Calculated properties

Formula; Space group; Method; Remark; Theoretical band gap [eV]
Pu3Na5O12; No. 189; r²SCAN; -; 0.0
Mg2AgK3Cl9; No. 12; HSE; -; 1.0
Ir3GaNa4S8; No. 166; HSE; -; 2.3
Mn2Ce3P2N3; No. 139; HSE; -; 0.0
Rh2NiK2Se6; No. 12; HSE; -; 1.0
Co4ZrHf2As4; No. 6; r²SCAN; -; 0.0
RbI3; Pnma; r2SCAN+rVV10; -; 2.0
KBiHgBr6; P312; r2SCAN+rVV10; -; 2.7
ordered Mg0.5Cd0.5Se; No. 8; r2SCAN+rVV10; -; 2.0
PuUY2O8; No. 47; r2SCAN+U; -; 1.3
AuKBrCl2; No. 12; HSE; -; 1.6
Al2Au2Ag; No. 2; r²SCAN; -; 0.0
C36H29N3O8; No. 1; HSE; -; 2.2
Ge2SiSe4; No. 14; HSE; -; 2.0
As2TeSe6; No. 12; HSE; -; 0.0
AgTmFr2Cl6; No. 225; r2SCAN+rVV10; 4f levels left out; 4.2